SnO2 (P42/mnm) with I on 3.12% of the O sites (1.7×10²¹ cm⁻³), periodic array of neutral dopants, at the undoped r2SCAN lattice, a competing form, site symmetry mm2 | DFT-r2SCAN (remark: not checked against measurements) | energy relative to the preferred form with site symmetry m: 0.20 eV | mean nearest-neighbor distance of I: 2.539 Å | shortest nearest-neighbor distance of I: 2.498 Å | longest nearest-neighbor distance of I: 2.560 Å | displacement of I from the lattice site: 0.09 Å